| crystal | space group | functional | remark | formation energy from the elements [eV per atom] |
|---|---|---|---|---|
| C2 Pb1 Sn1 Ti4 | P2/m | r2SCAN | - | -0.74 |
| Ba2AuSb | P4/mmm | r2SCAN | - | -1.02 |
| C14 Laves phase TaCo₂ | - | LDA | doubtful: it includes the strain energy of another functional's geometry | -0.24 |
| Fe1 Ga1 Mn1 Mo1 | F4̄3m | MACE-MPA-0 (machine-learned potential) | - | -0.09 |
| Al1 Ga1 Pd1 | I4mm | HSE06 | doubtful: it includes the strain energy of another functional's geometry | -0.63 |
| LaBiAl2O6 | Imm2 | WC | - | -2.77 |
| Au1 Ca1 Zn3 | Cmcm | r²SCAN+D3(BJ)-ATM+SOC | doubtful: it includes the strain energy of another functional's geometry | -0.41 |
| C1 Si3 | P6̄m2 | HSE06 | doubtful: it includes the strain energy of another functional's geometry | 0.45 |